First-principles data

[DFT (r2SCAN)] Ti₃NbAl₂ (No. 164) (remark: the magnetic order is undecided): net magnetization = 0.02 μB/atom
[the study of adsorption in BEEF-vdW (on RPBE's structures)] orthorhombic Mo₂NiB₂, (112) facet: BEEF-vdW error estimate for E_ads(H) = 0.07 eV, BEEF-vdW ensemble standard deviation of the CO adsorption energy = 0.16 eV, BEEF-vdW error estimate for the adsorption energy of H relative to that of CO = 0.10 eV
[DFT (r2SCAN)] güggenite (Cu₂MgO₃), (021) facet: surface formation energy = 0.91 J m-2
[DFT (r2SCAN)] RbSr2Nb3O10 (P4/mmm): shear modulus = 33 GPa, elastic modulus = 89 GPa
[DFT (r2SCAN)] PrAuGa₂ (No. 166), (01-12) facet (remark: on (01−12), nearest to Ga and Pr): r²SCAN co-adsorption energy of adjacent CH₄ fragments = 0.73 eV
[r2SCAN+U] BaY₂CoO₅ (No. 62): calculated electronic band gap = 2.69 eV
[r2SCAN+U] lepidocrocite (FeO₂H) (No. 63): shear modulus = 72 GPa, elastic modulus = 189 GPa
[hybrid DFT (HSE06)] K₂Cd(SeO₄)₂·2H₂O (No. 2): calculated smallest direct band-gap energy E_g,dir = 5.33 eV
[DFT (r2SCAN)] Ti₅TaC₅ (No. 12), (010) facet: workfunction = 3.84 eV
[QSGW] NaIrSe2 (P-3m1): calculated electronic band gap = 1.97 eV
[r2SCAN+rVV10] RuGa15Si8Te8 (C2): crystal density = 4.92 g/cm3, formation energy with respect to competing phases = 135 meV atom⁻¹, atomisation energy per atom = 3.59 eV atom⁻¹, total density of states (TDOS) at E_F = 0.06 per eV per atom
[r2SCAN+U] SrV₂O₅ (No. 59): free energy of adsorption ΔG_ads of OH = -0.62 eV, OER overpotential = 1.73 V, ΔG_O* − ΔG_OH* = 0.16 eV